Calculated properties

SevenNet-0 (machine-learned potential) run on TiVMn4 intermetallic in P-3m1, #164 finished: formation energy = -0.23 eV per atom
PBEsol+D3(BJ)-ATM run on Ce2O2Cl5 in Cmmm, #65 finished: formation energy = -2.14 eV per atom
N12 run on SrYFe2O5 (strontium yttrium iron oxide) in P4/mmm, #123 (remark: doubtful) finished: formation energy = -2.12 eV per atom
PET-OMat-S+D3(BJ) (machine-learned potential) run on Pt2HfS2Se4 in Cm, #8 finished: formation energy = -0.73 eV per atom
r2SCAN run on Ba2IrInO6 (barium iridium indium oxide) in C2/m, #12 (remark: doubtful: it includes the strain energy of another functional's geometry) finished: formation energy = -2.08 eV per atom
PBEsol run on VTi5C6 (vanadium titanium carbide) in C2/m, #12 finished: formation energy = -0.84 eV per atom
HSE06 run on Li2MgSnTe4 (lithium magnesium tin telluride) in I-4, #82 finished: formation energy = -0.79 eV per atom
MS-PBEl run on AmCl3 (americium chloride) in P6_3/m, #176 finished: formation energy = -1.91 eV per atom; vs observed: formation enthalpy -251.3 kcal/mol (298 K)